We ran HSE06 on r²SCAN+rVV10 geometries on an m-ZrO2 (110) slab in vacuum (P21/c, 8 cation layers) (with 3 × (O replaced by NH) on each face per 39 Å² cell) (remark: this method missed its lab check; sensitive to the arrangement of H; the k-mesh can miss a band edge) and found that its E_vac − E_VBM(bulk) averaged over both surfaces is 6.02 eV. We ran r²SCAN+rVV10 on a free-standing (100) slab of polar orthorhombic (Pca21) Hf0.5Zr0.5O2 with 6 cation layers (polar axis c, Hf and Zr in alternate planes, with 1 H2O taken up on each face per 26 Å² cell) (remark: not checked against measurements; sensitive to the arrangement of H; the k-mesh can miss a band edge) and found that its ionization energy at the positive polar face is 6.91 eV, its ionization potential of the negatively polarized surface is 7.11 eV, its Eea (positively polarised face) is 2.52 eV, its electron affinity E_vac − EC on the side with negative bound polarization charge is 2.72 eV and its computed bandgap (counting any surface states) is 4.39 eV. We ran r²SCAN+rVV10 on a free-standing (101) slab of polar orthorhombic (Pca21) HfO2 with 6 cation layers (polar axis c, with 3 H2O taken up on each face and 1 × (H⁺ taken off on the positive face and H⁺ added on the negative face) per 36 Å² cell) (remark: the same calculation in HSE06 missed its lab check; sensitive to the arrangement of H; the k-mesh can miss a band edge) and found that its ionization energy from the bulk VBM at the positive polar surface is 5.39 eV and its IP (bulk VBM, P⁻ surface) is 5.57 eV. When a substrate-free TiO2 film (tetragonal rutile, P42/mnm) with (110) orientation and 3 layers of cations (bare) is calculated with r²SCAN+rVV10 (remark: not checked against measurements; the k-mesh can miss a band edge), the ionisation energy I (mean of top and bottom faces) is 7.72 eV, the mean of the top- and bottom-surface EAs is 5.89 eV and the computed bandgap (counting any surface states) is 1.83 eV.